Relaxed structures from a DFT study of interstitial H in amorphous In2O3 (in cells of 150 atoms)

They can include metastable forms and reference structures, such as a clean host or a free molecule. Learned potentials proposed many of the starting structures, and made any amorphous part.

A periodic cell (60 In and 90 O atoms), relaxed in r2SCAN:
150
Lattice="12.4862 0 0 0 12.4862 0 0 0 12.4862" pbc="T T T"
In 11.397 6.753 0.042
O 7.226 7.29 0
O 8.11 3.728 0.298
O 0.359 0.864 0.362
O 4.571 8.159 0.427
In 12.201 2.978 0.543
O 3.788 3.139 0.55
In 5.913 3.596 0.572
In 2.428 8.068 0.727
O 2.516 10.283 0.733
In 2.541 1.386 0.778
In 8.209 9.034 0.809
In 4.641 10.353 1.013
O 12.348 5.155 1.064
In 8.223 5.796 1.104
O 11.711 10.801 1.059
O 8.535 0.868 1.153
O 6.769 10.709 1.204
In 9.96 11.857 1.208
O 0.346 8.153 1.274
O 4.437 0.038 1.39
In 2.387 4.851 1.373
O 9.724 7.531 1.37
In 6.471 0.515 1.678
O 6.125 5.403 1.729
O 1.429 3.05 1.828
In 8.881 2.788 2.061
In 5.178 7.186 2.235
In 0.423 12.04 2.185
O 2.909 6.737 2.264
O 6.541 2.573 2.366
O 11.043 2.846 2.365
O 9.09 10.337 2.375
O 2.096 0.593 2.693
O 9.269 4.923 2.711
O 4.99 9.329 2.813
O 10.929 0.204 3.044
In 11.64 4.81 3.018
O 7.486 8.025 2.977
O 3.496 4.348 3.179
In 0.295 8.555 3.413
In 7.016 10.22 3.427
In 9.717 7.488 3.452
O 6.138 12.237 3.643
In 3.946 12.376 3.655
In 1.998 2.692 3.813
In 5.316 3.551 3.821
O 11.725 6.704 3.816
O 0.249 10.697 3.791
In 10.344 10.994 4.13
O 3.882 1.888 4.219
O 8.905 2.211 4.161
O 2.911 10.695 4.224
O 1.014 4.598 4.268
In 11.056 1.957 4.445
In 2.79 5.962 4.371
O 4.717 7.011 4.361
O 10.816 8.996 4.367
O 6.688 4.972 4.647
O 1.966 8.02 4.609
In 4.026 9.024 4.676
In 8.746 4.385 4.756
In 6.791 7.214 4.905
O 0.622 1.531 4.957
O 10.883 4.106 4.995
O 8.368 11.344 4.957
In 7.452 0.78 5.115
O 8.849 6.525 5.051
O 6.241 9.348 5.257
O 6.253 2.41 5.392
In 1.351 11.473 5.47
O 4.195 4.053 5.892
In 12.361 5.363 5.994
O 11.045 11.237 6.086
O 3.605 12.361 6.056
In 4.447 1.808 6.355
O 2.062 6.045 6.408
In 10.986 9.081 6.508
O 8.918 8.776 6.642
O 10.997 1.811 6.733
In 6.195 4.467 6.687
O 0.671 9.764 6.653
In 1.85 8.078 6.838
In 7.505 10.269 6.774
O 8.439 4.479 6.911
O 3.803 8.894 6.854
O 6.232 12.133 6.853
O 8.514 1.299 6.963
O 6.712 6.755 6.961
O 11.282 6.921 6.977
In 0.588 1.921 7.117
In 8.934 6.694 7.17
In 4.409 10.983 7.39
O 1.075 12.367 7.356
In 10.09 12.444 7.383
O 0.55 4.012 7.473
In 2.948 4.476 7.54
O 2.757 2.289 7.575
In 9.547 2.985 7.839
O 5.985 2.511 7.992
In 5.243 7.594 8.194
O 4.945 5.189 8.296
O 5.937 9.761 8.258
In 7.131 0.742 8.429
O 8.56 11.288 8.401
In 0.274 10.848 8.522
O 11.116 9.512 8.632
O 1.006 7.911 8.695
O 9.467 7.156 9.079
O 3.351 11.598 9.115
O 10.663 3.987 9.236
O 11.098 12.153 9.182
In 2.579 1.088 9.321
In 11.499 7.467 9.261
O 0.578 1.772 9.412
O 2.274 4.821 9.469
In 5.952 3.812 9.612
O 8.433 2.089 9.698
In 0.228 4.006 9.695
O 3.857 7.508 9.74
O 7.711 4.866 9.957
O 6.435 7.816 9.994
In 9.81 10.476 9.991
O 4.258 2.3 10.15
In 1.943 6.837 10.21
In 6.494 10.025 10.258
O 6.753 12.258 10.264
O 12.403 6.053 10.583
In 8.203 6.864 10.609
O 0.639 11.155 10.604
In 11.892 0.659 10.899
In 9.345 3.885 10.898
In 2.713 10.672 11.022
In 3.188 3.922 11.133
In 4.958 0.469 11.193
O 11.076 8.499 11.232
O 8.324 9.591 11.184
O 1.778 8.695 11.284
O 2.875 0.38 11.43
In 8.317 0.959 11.445
O 5.227 4.765 11.35
In 5.068 6.883 11.361
O 4.832 10.705 11.379
O 1.17 3.389 11.534
O 9.908 12.026 11.563
O 10.642 2.342 11.704
O 9.641 5.768 11.845
O 2.809 5.994 12.083
In 0.054 9.652 12.109
O 6.364 1.586 12.218
